DFT results

DFT-HSE06 predicts that an O vacancy adjacent to the Si(001)/SiO2 interface in model 3 (within a-SiO2, 5.6 Å beyond interface 1, first shell of 2 Si) (remark: one site in one model; one charge is only metastable; this method missed its lab check) has a Fermi energy relative to the Si VBM at which charge states +2 and 0 are equally stable of -0.80 eV, an Ec − E(+2/0), Si of 1.93 eV, a thermodynamic transition level ε(+2/0) relative to the valence band maximum of amorphous SiO2 of 2.97 eV and an EC − Et (+2/0, a-SiO2) of 4.50 eV.